crystal  symmetry  case  method  remark  result
KNbO3 crystallized in a perovskite lattice  -  (001) film at +1% biaxial strain, space group Amm2  DD-PBE0 on r2SCAN+rVV10 geometries  not checked against measurements  calculated E_gap 3.6 eV
oxygen vacancy in amorphous In–Ga–Zn–O (In:Ga:Zn = 2:3:1)  -  sample #6 (174 atoms), Fermi level at the CBM, relative to ½O2  DFT (r2SCAN)  a learned potential made the glass; not checked against measurements; a lower path may be missing  sum of the lowest formation energy and the long-range migration barrier, charge +2 3.75 eV
gas-phase dissociative ionization e⁻ + TaCl3(NMe2) → TaCl3 + NMe2⁺ + 2 e⁻  -  -  ωB97M-V//ωB97X-D3(BJ)  not checked against measurements; a ground state's spin is unsure; spin-contaminated; the ion is taken intact, though it has a lower isomer  reaction threshold energy from thermochemistry at 0 K 12.52 eV
Ge(100)-(2×1), with one H on each dimer atom  -  SiH3Cl adsorbed, 1.28 nm² cell  rev-vdW-DF2//r2SCAN+rVV10  not checked against measurements  energy change on adsorption of the intact molecule (negative if bound) -0.25 eV
Rh  Fm-3m  O-O pair (interstitial O), 108-site supercell  RPBE on rescaled r2SCAN geometries  not checked against measurements; the interaction reaches far, so further shells and periodic images may matter; only an order of magnitude, with no vibrational entropy  log₁₀ Keq for the pairing reaction X + Y ⇌ XY at 100 °C (dilute limit, concentrations normalized per host atom) 4.0; log₁₀ Keq for the pairing reaction X + Y ⇌ XY at 400 °C (dilute limit, concentrations normalized per host atom) 2.3
hexafluoroacetylacetone (enol) adsorbed on bare monoclinic HfO2(-111)  -  molecularly adsorbed at 0.76 per nm²  ωB97M-V//r2SCAN+rVV10  not checked against measurements; at best metastable, as a reacted form is lower in r2SCAN+rVV10  E_ads (negative for stable adsorption) -2.80 eV
the gas-phase dissociative ionization e⁻ + InMe(OMe) → InMe + OCH3⁺ (rearranged) + 2 e⁻  -  -  r2SCAN-D4//ωB97X-D3(BJ)  not checked against measurements  reaction threshold energy from thermochemistry at 0 K 9.34 eV
electron-impact ion-pair formation from gas-phase RhBr2 giving RhBr⁺ and Br⁻  -  -  PBE0-D3(BJ)//ωB97X-D3(BJ)  not checked against measurements  reaction threshold energy from thermochemistry at 0 K 8.06 eV
4-formula-unit perovskite SrTiO3 cell containing 1 Y in place of Ti and 1 H on interstitial sites  -  relaxed to zero stress, lowest-energy configuration sampled, SG P1  DFT (PBEsol)  not checked against measurements  lowest Γ-point optical phonon frequency (21-atom cell, no LO-TO splitting) 60 cm-1; highest zone-centre optical phonon frequency in the 21-atom cell without LO-TO splitting 2474 cm-1
gaseous MoBr2  -  name: molybdenum dibromide  ωB97M-V//ωB97X-D3(BJ)  not checked against measurements  vertical ionization energy 8.71 eV; adiabatic ionisation potential (AIP) 8.54 eV; vertical EA 1.93 eV; EA (adiabatic) 2.59 eV; E(neutral) − E(anion) at the anion's equilibrium geometry 2.85 eV
methylated amorphous SiO2 as a model for SiOCH, with 2.8 Si–CH3 nm⁻² and 1.4 OH nm⁻²  -  Co(CO)3(NO) adsorbed, supercell area of 1.45 nm²  ωB97M-V//r2SCAN+rVV10  not checked against measurements; its electronic state is in doubt; one patch of a glass that a learned potential made; the slab may have a lower form  energy change on adsorption of the intact molecule (negative if bound) -0.54 eV
wurtzite GaN  -  N_{Ga}, total magnetic moment 1 μB for q = -1 and 2 μB for q = -2  HISS  the spin is unsure; such values missed their lab check  full width at half maximum of the emission band at 0 K for hole capture at charge -2 0.52 eV
gas-phase reaction Sc(Me-amd)3 → Sc(Me-amd)2(CH3) + CH3NCNCH3  -  Me-amd: N,N'-dimethylacetamidinate  transition-state theory on ωB97M-V//PBE0-D3(BJ) with Lindemann falloff  this method missed its lab check on main-group rates; the saddle lies below the separated products; a bond opens before this saddle, over an unknown barrier  decadic logarithm of the maximum rate coefficient in s⁻¹ at 300 °C in 100 Pa of N2 -9.4
α-AlF3(01-12) with one added AlF3 unit  -  reaction Al* + F* + Hacac(g) → Al(acac)* + HF(g) at the added Al atom (originally bonded to 5 F), 1.92 nm² cell  RPBE//r2SCAN+rVV10  not checked against measurements; a state may be metastable  reaction energy of the ligand's uptake 0.52 eV
V_N near the interface of SiO2 and Si3N4, with SiO2 on top  -  1.1 Å deep in a-SiO2, measured from interface 1  HISS  one site in one model; shallow levels aren't counted; the defect moves or rebonds away from this site; probably a metastable form  thermodynamically stable charge state with EF at the valence band maximum of amorphous Si3N4 1 e; defect charge state with the Fermi level at the conduction band edge of amorphous Si3N4 -1 e
reaction CoCl2(OH2)(g) → CoCl(OH2)(g) + Cl(g)  -  -  CCSD(T)//ωB97X-D3(BJ)  not checked against measurements  bond dissociation energy (BDE) at 0 K 3.80 eV
asymmetric Σ3 (22-1)//(001) tilt boundary about [1-10] in BCC W  -  -  RPBE  not checked against measurements  work of separation per unit area 5.57 J/m²
ScOsB2  Pnma  r2SCAN structure, axes b < a < c  DFT (r2SCAN)  -  G/A (ballistic) across (001) 0.233 ×10¹⁵ S/m²; G/A (ballistic) across (100) 0.271 ×10¹⁵ S/m²; G/A (ballistic) across (010) 0.242 ×10¹⁵ S/m²; G/A (ballistic) across (110) 0.263 ×10¹⁵ S/m²; G/A (ballistic) across (101) 0.248 ×10¹⁵ S/m²; G/A (ballistic) across (011) 0.235 ×10¹⁵ S/m²
clean Ru(0001) surface  -  reaction [C4H10O3P]H* + RuCp2 → [C4H10O3P]Ru(C5H5)* + CpH (RuCp2 = bis(cyclopentadienyl)ruthenium) at a full inhibitor layer of butylphosphonic acid (bound by BuPO3H2 → PC4H10O3* + ½ H2; 5.7 per nm²), A = 1.57 nm², P = 10 Pa  transition-state theory on optB88-vdW//r2SCAN+rVV10  not checked against measurements; from a constrained structure, not a true saddle; the final products' energy is unknown; the reference layer relaxed to a lower form; with estimated vibrations  log10 of net reaction events per site per second at 150 °C, disregarding competing reactions -84.0; log10 of net reaction events per site per second at 250 °C, disregarding competing reactions -68.0; log10 of net reaction events per site per second at 350 °C, disregarding competing reactions -57.1
HfSi2  Cmcm  Si vacancy, the 4c Si site whose nearest neighbor is Si at 2.39 Å  LAK + defect scattering theory  not checked against measurements; may not be converged with the cell's size  direction-averaged residual resistivity per atomic percent in the dilute limit 30.5 μΩ cm per at.%
gas-phase dissociation SiI(OMe) → SiI + OCH3  -  -  r2SCAN-D4//ωB97X-D3(BJ)  not checked against measurements  bond dissociation energy (BDE) at 0 K 4.40 eV
amorphous InGaZnO4 with a low mass density of 5.24 g cm⁻³  -  O atom (bonded to 1 In, 1 Ga and 1 Zn; 3.01 Å from the defect) at interstitial H (charge -1; as H on metal; nearest metals Zn at 1.7 Å, Zn at 1.8 Å, Zn at 3.5 Å, Ga at 3.6 Å and In at 3.7 Å)  LAK on r2SCAN geometries  such values missed their lab check; a learned potential made the glass; usually not the lowest form at this charge; includes a lasting rearrangement of the glass  C_Q(¹⁷O) 4.89 MHz
AlN(10-10), with one OH on each top Al and one H on each top N, after replacing 4.3 OH per nm² by Cl  -  reaction OH(surface) + 1/2 Cl2(g) → Cl(surface) + 1/2 O2(g) + 1/2 H2(g), 0.93 nm² cell  rev-vdW-DF2//r2SCAN+rVV10  not checked against measurements; the starting surface has a lower form  integral reaction energy at this coverage, averaged from zero coverage 1.47 eV
N on O's site in amorphous In-Zn oxide (In:Zn = 1:2)  -  mean over sites  HSE06 (relaxed in HSE06)  a learned potential made the glass; not checked against measurements, and a related check on crystals missed; the RPA puts such levels lower in energy  trap depth Ec − Et (-/+) 0.51 eV
the reaction cyclo[CH(SiCl3)CHCHCHCH]* → cyclo[CH(SiCl2)CHCHCHCH]* + Cl* on Sc/Si-terminated ScSi(010) (axes c < a < b)  -  -  r2SCAN+rVV10//rev-vdW-DF2  not checked against measurements; the program warned about an electronic state  reaction energy relative to isolated adsorbed species, without coadsorbate interactions -2.45 eV
pristine β-Si3N4(0001)  -  C atom (bonded to H and 2 C, and to N of the surface) of intact adsorbed RuCp2, surface coverage 0.67 nm⁻²  PBEsol ΔSCF on r2SCAN+rVV10 geometries  its lab check passed, but had no case like this; the surface is metastable, as it has a lower form; partly dissociated, with a bond stretched by over 18%  C 1s core-level binding energy (CLBE, from the surface's pre-adsorption vacuum level, aligned to one measured peak) 291.56 eV
aqueous Si(OH)3-OSi(OH)F2 + F⁻ reaction (Si–O cleavage, SiO2 cluster model)  -  microsolvated by 3 extra waters, 1 mol/L etchant, associative route  ωB97M-V/C-PCM//B3LYP-D4  this method missed its lab check  Gibbs free energy barrier at 25 °C (largest rise from the reactants or any preceding minimum) 38.4 kJ/mol; log10 k (Eyring, per bond, k in s⁻¹, 25 °C, 1 M etchant) 6.1
amorphous In-Zn oxide (In:Zn = 1:3)  -  O atom (neighbours Zn at 2.02 Å (which has 4 O), Zn at 2.03 Å (4 O), Zn at 2.08 Å (4 O), In at 2.17 Å (6 O)), defect-free, quenched sample 4, 1 eV broadening, energy scale calibrated to ZnO's measured peak  LAK with a full core hole on r2SCAN geometries  such values missed their lab check; a learned potential made the glass  E_onset (O K-edge, σ = 0.25 Mb) 531.86 eV; centre of gravity of the oxygen K-edge X-ray absorption spectrum over 528–548 eV 538.27 eV; O K-edge XAS peak position (1st of 3 peaks) 534.1 eV; O K-edge XAS peak position (peak 2 of 3) 537.9 eV; position of the 3rd of 3 oxygen K-edge X-ray absorption peaks 545.5 eV
bixbyite In2O3  Ia-3  C on O's site next to F on O's site, in its lowest form at each charge  DD-r2SCAN  the pair may not be bound; not checked against measurements  min eig(Pij), elastic dipole tensor, q = +3, EF − E_VBM = 0 (positive for expansion) 9.3 eV; second-largest principal value of the elastic dipole tensor Pij at q = +3 with the Fermi level at the valence band edge (positive sign for expansion) 19.8 eV; largest principal value of the elastic dipole tensor in charge state +3 with the Fermi level at the VBM (positive for lattice expansion) 22.6 eV
Si–Si bond cleavage in the silicon cluster model SiH3-SiH3 by H3PO4 in water  -  1 M etchant, +3 explicit H2O, direct reaction, no adduct formed  DLPNO-CCSD(T)/CBS//B3LYP-D4 plus ωB97M-V/SMD solvation  this method missed its lab check  Gibbs free energy barrier at 25 °C (largest rise from the reactants or any preceding minimum) 149.7 kJ/mol; log10 k (Eyring, per bond, k in s⁻¹, 25 °C, 1 M etchant) -13.4
Al2Au  Fm-3m  C trapped at a vacancy of Au, C adjacent to 6 Al  PBEsol on rescaled r2SCAN geometries  not checked against measurements  ZPE-uncorrected E_bind(C_i–vacancy) with attraction taken as positive 2.49 eV; trapping energy of interstitial carbon at the vacancy (positive if trapping is favourable, including r2SCAN zero-point energy) 2.55 eV
P42/nmc-phase ZrO2 with 6.25% Si on the cation sublattice, dopants filling neighbouring cation planes one by one, the planes normal to the c axis of the polar phase  -  fully relaxed Zr30Si2O64 supercell  r2SCAN+rVV10  -  Born effective charge Z* of Si (average) 3.85 e; Born effective charge Z* of Zr (average) 5.42 e; Born effective charge Z* of O (average) -2.66 e